Computed values

At the DFT-LDA level, a nanosheet of LiBiCl₄ (space group C2/m, #12) (1 layer thick) shows an electron affinity (EA) of 4.76 eV. According to WC, Al₂InF₉ (space group P3̄m1, #164) has a mean atomic volume of 13.9 Å³ per atom. At the r2SCAN meta-GGA level, orthorhombic platinum monosilicide (0 0 1) (space group Pnma, #62) (slab thickness = 14.8 Å) shows an E_vac − E_F of 4.87 eV. Experiment gives PtSi (Pnma) a work function of 4.97 eV. At the DFT (PBE) level, a Ga dopant on a Sn site in Sn₂TiGeSe₈ (space group P4̄, #81) (sublattice concentration 1/4) shows a net magnetic moment of the simulation cell (spin only) of 0.990 Bohr magnetons and a largest local magnetic moment (spin contribution) of 0.115 Bohr magnetons. According to DFT (PBEsol), ordered Hf₀.₅Ti₀.₅Si₂ (0 0 1) (space group P2/c, #13) (slab thickness = 9.0 Å) has a ⟨d_NN⟩ of 2.511 Å, a geometric slab thickness excluding atomic radii of 7.880 Å and a smallest interatomic separation of 2.393 Å. At the MACE-MPA-0 (machine-learned potential) level, ordered Sn₀.₅Si₀.₂₅Ge₀.₂₅O₂ (space group Immm, #71) shows a bulk elastic modulus of 204 GPa. At the DFT (PBEsol) level, Cd3SSeTe (space group Cm) shows a bulk elastic modulus of 51 GPa. At the DFT (PBE) level, ordered Hf₀.₅Zr₀.₅S₂ (space group Imma, #74) shows a mean atomic volume of 23.6 Å³ per atom. At the DFT (PBEsol) level, AgCu₄Al₅ (space group Cm, #8) shows a lattice constant a of 12.19 Å, a unit cell dimension b of 4.098 Å, a c of 6.951 Å, a mass density of 5.768 g/cc, a ⟨d_NN⟩ of 2.470 Å and a lattice parameter β (conventional cell) of 124.5 deg. At the mBJ level, GeSi₂N₄ (space group Pm, #6) shows a theoretical band gap of 4.87 eV. According to DFT-LDA, a sheet of HfTaS2Te2 (space group P2/m) (1 layer) has a DOS within ~0.2 eV of E_F of 0.520 states/eV per atom. According to r2SCAN meta-GGA, sylvite (muriate of potash) has a mean electronic dielectric constant ε_∞ of 2.249, a directionally averaged long-wavelength refractive index of 1.500 and an extraordinary minus ordinary refractive index of 0.000. Experimentally, KCl (Fm-3m) has an electronic permittivity of 2.1 (NaCl type, infrared reflectivity oscillator fit) and a refractive index of 1.49 (at 1064 nm). According to DFT (PBEsol), the (110) surface of Hf6C5 (space group C2/m) (14.1 Å film) has a DOS within ~0.2 eV of E_F of 0.358 states/eV per atom. According to DFT (PBEsol), a neutral N vacancy (next to 1 Al and 3 B) in AlBN₂ (space group P3m1, #156) (cell size N_atoms = 36) has a mean radial displacement of the defect's first coordination shell (positive outward) of 0.093 Å and a greatest distance moved by any host atom of 0.389 Å. According to MACE-MPA-0 (machine-learned potential), Ni₆AsP₂ (space group P6̄, #174) has a mean atomic volume of 11.6 Å³ per atom. At the DFT (PBEsol) level, the (001) surface of ZnSb2O6 (space group P42/mnm) (18.7 Å film) shows an electron affinity (EA) of 6.44 eV.